DFT results

formula  symmetry  functional  energy of formation [eV/atom]
ZnIrPt2  No. 65  PET-OMat-S (machine-learned potential)  -0.2